Simulation summary

BaRhTeO$_6$ (P312, #149) | LDA+SOC | magnetic moment: 0.11 μB per atom
KTlInTiCl$_6$ (R3, #146) | DFT-r2SCAN | magnetic moment: 0.10 μB per atom
Pt$_3$RhCo$_6$ (P3m1, #156) | DFT-HSE06 | magnetic moment: 1.41 μB per atom
MgRhCo$_2$C (P4/mmm, #123) | PBEsol+SOC | magnetic moment: 0.20 μB per atom
C8H24Cl2CuN4O8 (P-1) | HSE06+D3(BJ) | magnetic moment: 0.02 μB per atom
V$_2$Sn$_3$Se$_{10}$ (P$\bar{3}$m1, #164), under an applied pressure of 2 GPa | DFT (LDA) | magnetic moment: 0.15 μB per atom
Rh6NiPt (Cmmm) | DFT (LDA) | magnetic moment: 0.00 μB per atom
HfTiRhCu$_3$ (P4mm, #99) | DFT-r2SCAN | magnetic moment: 0.09 μB per atom